DFT results

TiFeCoGa (F-43m), (110) surface, 8.1 Å film; r2SCAN (remark: doubtful); density of states within about 0.2 eV of the Fermi level 0.529 states/eV per atom; spin polarisation near the Fermi level -10.03 %; largest spin moment on one atom 2.427 μB
FeCoNi3 (I4mm), (110) surface, 5.2 Å film; PBEsol; magnetic moment 1.33 μB/atom
güggenite (MgCu₂O₃), substitutional fluorine impurity at the oxygen site (F_O) (4-fold site), 1-in-24 replacement; r2SCAN; substitution energy -0.75 eV
SrAu₂Sn₂ (No. 11); r2SCAN; shortest distance between two atoms 2.686 Å
HfAuIn (No. 63), (001) face, film thickness 8.4 Å; rev-vdW-DF2; work function 4.13 eV
SrNiSi₂ (No. 160), neutral silicon interstitial (Siᵢ), 32-site supercell; HSE06; density of states within about 0.4 eV of the Fermi level 0.267 states/eV per atom
Sr₄Au₂N (No. 139), (100) face, film thickness 7.6 Å; HISS; density of states within about 0.2 eV of the Fermi level 0.472 states/eV per atom
Zr12In3Ga (P4/mmm), neutral Zr vacancy (site 2 of 5), 32-atom cell, from the pure elements; r2SCAN+SOC (remark: doubtful: it includes the strain energy of another functional's geometry); formation energy 1.48 eV
ordered InSe₀.₅S₀.₅ (No. 186), substitutional tin impurity at the indium site (Sn_In) (site 1 of 4), 1-in-24 replacement; rVV10; calculated gap between filled and empty levels 0.000 eV
ordered Sc₀.₂In₀.₆Ga₀.₂N (No. 160), (112̄0) face, film thickness 3.4 Å; AM05; ionization potential 4.54 eV
Zn₂OSe (No. 122), (110) face, film thickness 5.4 Å; r2SCAN; electron affinity 4.00 eV
wurtzite ZnS (P63mc), Hf substituting for Zn, 1 in 18; DD-RSH-CAM (remark: doubtful); net spin moment of the cell 2 μB
H₂MnOCl₂ (No. 62), (100) face, film thickness 8.9 Å; r2SCAN; ionization potential 5.95 eV
Ti₂CuAl (No. 47), neutral copper vacancy (V_Cu), vs. pure elements, 32 atoms/cell; AM05 (remark: doubtful: it includes the strain energy of another functional's geometry); formation energy 2.08 eV
ordered HfSb₀.₂₅As₀.₂₅P₀.₅ (No. 187); PET-OMAD-S (machine-learned potential); formation energy -1.17 eV/atom
gamma-zirconium monohydride, (101) face, film thickness 8.1 Å; PBEsol; work function 3.98 eV
Sc6BiO12 (R-3), (11-20) surface, 9.4 Å film; r2SCAN; calculated band gap 0.00 eV
UReB3 (P63/mmc), Zr substituting for U, 1 in 12; r2SCAN+D3(BJ)+SOC (remark: doubtful: it includes the strain energy of another functional's geometry); substitution energy -0.02 eV
Tl2ReCl2Br4 (C2/m); HSE06 (remark: not the ground state); lattice constant a 12.56 Å; lattice constant b 7.439 Å; lattice constant c 7.564 Å; density 5.790 g/cm³; mean distance to the nearest neighbour 2.643 Å; β of the conventional cell 126.9 °
Mo₂ZnO₄ (No. 2), neutral molybdenum vacancy (V_Mo) (site 2 of 2), vs. pure elements, 42 atoms/cell; PET-OMAD-S (machine-learned potential); formation energy 0.97 eV
TaNiCu (No. 187), (112̄0) face, film thickness 6.2 Å; PBEsol; work function 4.89 eV
BaAuIn2Si (I4mm), (100) surface, 9.2 Å film; r2SCAN; surface energy 0.69 J/m2
LaAs₅ (No. 11), substitutional lead impurity at the arsenic site (Pb_As) (5-fold site), 1-in-30 replacement; SG4 (remark: doubtful: it includes the strain energy of another functional's geometry); substitution energy 0.57 eV
cubic double perovskite strontium gallium tantalate, substitutional sulfur impurity at the oxygen site (S_O), 1-in-18 replacement; r2SCAN+rVV10 (remark: doubtful: the cell's symmetry or starting geometry may have kept it from a lower structure); substitution energy 4.40 eV
Nb₆PtGe (No. 200), neutral germanium vacancy (V_Ge), 32-site supercell; r2SCAN; density of states within about 0.4 eV of the Fermi level 1.051 states/eV per atom
AgAuS₂ (No. 2), substitutional copper impurity at the silver site (Cu_Ag), 1-in-9 replacement; r2SCAN; substitution energy 0.05 eV
BaAg2Zn2 (I4/mmm), (100) surface, 4.7 Å film; TM (remark: doubtful); density of states within about 0.2 eV of the Fermi level 0.512 states/eV per atom
ordered ZnSn₀.₅Ge₀.₅S₃ (No. 146); PBE0-1/3; calculated band gap 3.25 eV
Cs₂SbOF₅ (No. 107), (100) face, film thickness 6.3 Å; SevenNet-0 (machine-learned potential); surface energy 0.11 J/m2
Co₃Pd (No. 139), (100) face, film thickness 5.4 Å; r2SCAN+rVV10; density of states within about 0.2 eV of the Fermi level 0.925 states/eV per atom; spin polarisation near the Fermi level -70.27 %; largest spin moment on one atom 2.147 μB
YGaI (P-3m1), sheet, 2 layers; rVV10; cleavage energy 0.32 J/m2
Ti₅CN₄ (No. 139); HSE12s; density of states within about 0.2 eV of the Fermi level 0.313 states/eV per atom